{"formula": "Hf8CN4", "sg": "R-3m", "xc": "DFT-r2SCAN", "states at the Fermi level per eV per atom of its element (Hf 5d)": 0.62, "states at the Fermi level per eV per atom of its element (C 2p)": 0.099, "states at the Fermi level per eV per atom of its element (N 2p)": 0.12}
{"formula": "PuScSe₂", "sg": "R-3m", "xc": "DFT-r2SCAN", "states at the Fermi level per eV per atom of its element (Sc 3d)": 0.85, "states at the Fermi level per eV per atom of its element (Pu 6d)": 0.24, "states at the Fermi level per eV per atom of its element (Pu 5f)": 2.39, "states at the Fermi level per eV per atom of its element (Se 4p)": 0.076}
{"formula": "AlAu₃Ca₄", "sg": "Pmm2", "xc": "DFT-r2SCAN", "states at the Fermi level per eV per atom of its element (Ca 3d)": 0.51, "states at the Fermi level per eV per atom of its element (Au 5d)": 0.051, "states at the Fermi level per eV per atom of its element (Al 3p)": 1.05}
{"formula": "Fe₂Sc₆Ge", "sg": "Immm", "xc": "DFT-r2SCAN", "states at the Fermi level per eV per atom of its element (Sc 3d)": 0.69, "states at the Fermi level per eV per atom of its element (Fe 3d)": 0.59, "states at the Fermi level per eV per atom of its element (Ge 4s)": 0.014, "states at the Fermi level per eV per atom of its element (Ge 4p)": 0.087}
{"formula": "NaAg4Br6", "sg": "Amm2", "xc": "r2SCAN+rVV10", "states at the Fermi level per eV per atom of its element (Ag 4d)": 0.43, "states at the Fermi level per eV per atom of its element (Br 4p)": 0.49}
{"formula": "Ir₂NiO₆", "sg": "P321", "xc": "r2SCAN+U", "states at the Fermi level per eV per atom of its element (Ni 3d)": 0.20, "states at the Fermi level per eV per atom of its element (Ir 5d)": 0.91, "states at the Fermi level per eV per atom of its element (O 2p)": 0.32}
{"formula": "Hf2Ni9Te", "sg": "P4/mmm", "xc": "DFT-r2SCAN", "states at the Fermi level per eV per atom of its element (Hf 5d)": 0.12, "states at the Fermi level per eV per atom of its element (Ni 3d)": 0.37, "states at the Fermi level per eV per atom of its element (Te 5s)": 0.020, "states at the Fermi level per eV per atom of its element (Te 5p)": 0.59}
{"formula": "Pd₃Ge", "sg": "Immm", "xc": "DFT-r2SCAN", "states at the Fermi level per eV per atom of its element (Pd 4d)": 0.33, "states at the Fermi level per eV per atom of its element (Ge 4s)": 0.11, "states at the Fermi level per eV per atom of its element (Ge 4p)": 0.38}
{"formula": "CoRb₄H₆", "sg": "Im-3m", "xc": "DFT-r2SCAN", "states at the Fermi level per eV per atom of its element (Co 3d)": 0.059, "states at the Fermi level per eV per atom of its element (H 1s)": 0.031}
{"formula": "Ga₂Zn₇Sc₃", "sg": "R-3m", "xc": "DFT-r2SCAN", "states at the Fermi level per eV per atom of its element (Sc 3d)": 1.55, "states at the Fermi level per eV per atom of its element (Zn 3d)": 0.018, "states at the Fermi level per eV per atom of its element (Ga 4s)": 0.072, "states at the Fermi level per eV per atom of its element (Ga 4p)": 0.40}
{"formula": "Zn₅MgSc₂", "sg": "Amm2", "xc": "DFT-r2SCAN", "states at the Fermi level per eV per atom of its element (Sc 3d)": 1.08, "states at the Fermi level per eV per atom of its element (Zn 3d)": 0.010}
{"formula": "IrCo₂La₈", "sg": "C2/m", "xc": "DFT-r2SCAN", "states at the Fermi level per eV per atom of its element (La 5d)": 0.87, "states at the Fermi level per eV per atom of its element (La 4f)": 0.086, "states at the Fermi level per eV per atom of its element (Co 3d)": 0.51, "states at the Fermi level per eV per atom of its element (Ir 5d)": 0.11}
{"formula": "Al₃Cu₂", "sg": "P-3m1", "xc": "DFT-r2SCAN", "states at the Fermi level per eV per atom of its element (Cu 3d)": 0.050, "states at the Fermi level per eV per atom of its element (Al 3p)": 0.20}
{"formula": "CuRhNiFe", "sg": "F-43m", "xc": "DFT-r2SCAN", "states at the Fermi level per eV per atom of its element (Fe 3d)": 0.21, "states at the Fermi level per eV per atom of its element (Ni 3d)": 0.35, "states at the Fermi level per eV per atom of its element (Rh 4d)": 0.34, "states at the Fermi level per eV per atom of its element (Cu 3d)": 0.17}
{"formula": "Nb₂CrSe₆", "sg": "P-1", "xc": "r2SCAN+rVV10", "states at the Fermi level per eV per atom of its element (Cr 3d)": 0.055, "states at the Fermi level per eV per atom of its element (Nb 4d)": 0.48, "states at the Fermi level per eV per atom of its element (Se 4p)": 0.080}
{"formula": "Mn₃Nb", "sg": "R-3m", "xc": "DFT-r2SCAN", "states at the Fermi level per eV per atom of its element (Nb 4d)": 0.86, "states at the Fermi level per eV per atom of its element (Mn 3d)": 0.57}
{"formula": "Sr₄P₃", "sg": "I-43d", "xc": "r2SCAN+rVV10", "states at the Fermi level per eV per atom of its element (Sr 4d)": 0.31, "states at the Fermi level per eV per atom of its element (P 3p)": 1.68}
{"formula": "Al₄Cu₈La", "sg": "I4/mmm", "xc": "DFT-r2SCAN", "states at the Fermi level per eV per atom of its element (La 5d)": 1.01, "states at the Fermi level per eV per atom of its element (La 4f)": 0.067, "states at the Fermi level per eV per atom of its element (Cu 3d)": 0.11, "states at the Fermi level per eV per atom of its element (Al 3p)": 0.39}
{"formula": "CuCoLa₄", "sg": "P2₁/m", "xc": "DFT-r2SCAN", "states at the Fermi level per eV per atom of its element (La 5d)": 1.05, "states at the Fermi level per eV per atom of its element (La 4f)": 0.10, "states at the Fermi level per eV per atom of its element (Co 3d)": 0.55, "states at the Fermi level per eV per atom of its element (Cu 3d)": 0.071}
{"formula": "NiYBaO₄", "sg": "I4mm", "xc": "r2SCAN+U", "states at the Fermi level per eV per atom of its element (Ba 5d)": 0.019, "states at the Fermi level per eV per atom of its element (Y 4d)": 0.013, "states at the Fermi level per eV per atom of its element (Ni 3d)": 0.23, "states at the Fermi level per eV per atom of its element (O 2p)": 0.18}
{"formula": "Cu4Se3", "sg": "Fd-3m", "xc": "DFT-r2SCAN", "states at the Fermi level per eV per atom of its element (Cu 3d)": 0.16, "states at the Fermi level per eV per atom of its element (Se 4p)": 0.24}
{"formula": "Y6Rh5Ga", "sg": "Immm", "xc": "DFT-r2SCAN", "states at the Fermi level per eV per atom of its element (Y 4d)": 0.36, "states at the Fermi level per eV per atom of its element (Rh 4d)": 0.40, "states at the Fermi level per eV per atom of its element (Ga 4s)": 0.052, "states at the Fermi level per eV per atom of its element (Ga 4p)": 0.52}
{"formula": "Ga₂Ag₂Mg₅", "sg": "C2/m", "xc": "DFT-r2SCAN", "states at the Fermi level per eV per atom of its element (Ag 4d)": 0.034, "states at the Fermi level per eV per atom of its element (Ga 4s)": 0.094, "states at the Fermi level per eV per atom of its element (Ga 4p)": 0.30}
{"formula": "GaAg₃Y₂", "sg": "Pmm2", "xc": "DFT-r2SCAN", "states at the Fermi level per eV per atom of its element (Y 4d)": 0.79, "states at the Fermi level per eV per atom of its element (Ag 4d)": 0.043, "states at the Fermi level per eV per atom of its element (Ga 4s)": 0.037, "states at the Fermi level per eV per atom of its element (Ga 4p)": 0.48}
{"formula": "InCo₂Nd", "sg": "Pmma", "xc": "DFT-r2SCAN", "states at the Fermi level per eV per atom of its element (Nd 5d)": 0.62, "states at the Fermi level per eV per atom of its element (Co 3d)": 0.57, "states at the Fermi level per eV per atom of its element (In 5s)": 0.033, "states at the Fermi level per eV per atom of its element (In 5p)": 0.36}
{"formula": "Sc2AuZn16", "sg": "R3m", "xc": "DFT-r2SCAN", "states at the Fermi level per eV per atom of its element (Sc 3d)": 1.02, "states at the Fermi level per eV per atom of its element (Au 5d)": 0.052, "states at the Fermi level per eV per atom of its element (Zn 3d)": 0.006}
{"formula": "La3Mg3Ir2In", "sg": "P-62m", "xc": "DFT-r2SCAN", "states at the Fermi level per eV per atom of its element (La 5d)": 0.93, "states at the Fermi level per eV per atom of its element (La 4f)": 0.095, "states at the Fermi level per eV per atom of its element (Ir 5d)": 0.32, "states at the Fermi level per eV per atom of its element (In 5s)": 0.013, "states at the Fermi level per eV per atom of its element (In 5p)": 0.95}
{"formula": "Ti2Nb2VB6", "sg": "Cmmm", "xc": "DFT-r2SCAN", "states at the Fermi level per eV per atom of its element (Ti 3d)": 0.43, "states at the Fermi level per eV per atom of its element (Nb 4d)": 0.31, "states at the Fermi level per eV per atom of its element (V 3d)": 0.50, "states at the Fermi level per eV per atom of its element (B 2p)": 0.040}
{"formula": "Zn₃Pt₁₂Ge", "sg": "P4/mmm", "xc": "DFT-r2SCAN", "states at the Fermi level per eV per atom of its element (Pt 5d)": 0.88, "states at the Fermi level per eV per atom of its element (Zn 3d)": 0.017, "states at the Fermi level per eV per atom of its element (Ge 4s)": 0.093, "states at the Fermi level per eV per atom of its element (Ge 4p)": 0.17}
{"formula": "CuPd₆Mg", "sg": "P4/mmm", "xc": "DFT-r2SCAN", "states at the Fermi level per eV per atom of its element (Pd 4d)": 1.18, "states at the Fermi level per eV per atom of its element (Cu 3d)": 0.23}
{"formula": "6H-AlCaSi", "xc": "DFT-r2SCAN", "states at the Fermi level per eV per atom of its element (Ca 3d)": 0.46, "states at the Fermi level per eV per atom of its element (Al 3p)": 0.19, "states at the Fermi level per eV per atom of its element (Si 3p)": 0.16}
{"formula": "Nb₂Ta₄Ge₃C₃", "sg": "C2/c", "xc": "DFT-r2SCAN", "states at the Fermi level per eV per atom of its element (Ta 5d)": 0.40, "states at the Fermi level per eV per atom of its element (Nb 4d)": 0.50, "states at the Fermi level per eV per atom of its element (Ge 4s)": 0.026, "states at the Fermi level per eV per atom of its element (Ge 4p)": 0.24, "states at the Fermi level per eV per atom of its element (C 2p)": 0.090}